When Pd$_3$Al (space group No. 166) is calculated with GGA-PBEsol, the D(E) averaged from about 0.4 eV below to about 0.4 eV above E$_F$ is 0.733 states/eV per atom and the highest zone-center phonon frequency of the computed cell is 251.5 cm⁻¹.